First-principles data

ωB97M-V//r²SCAN+rVV10 predicts that the reaction Ru(cymene)(chd) → Ru(cymene)* + chd (Ru(cymene)(chd) = (1,3-cyclohexadiene)(p-cymene)ruthenium) on amorphous Al2O3 with 7.2 OH per nm² (1.11 nm² cell) (remark: not checked against measurements; one patch of a glass that a learned potential made; other bonds change too; the slab has a lower form) has a reaction energy including product desorption, relative to the separated reactants of 2.46 eV. DD-r²SCAN predicts that a boron monovacancy (V$_{\mathrm{B}}$) in cubic boron arsenide [F$\bar{4}$3m, cubic] (total spin moment of 2 μB in the -1 charge state and 1 μB in the -2 charge state) (remark: the spin is unsure; such values missed their lab check) has a luminescence band width at 0 K for capture of an electron by the defect with charge -1 of 0.09 eV and a PL band width W(0 K) for hole capture by the -2 state of 0.11 eV.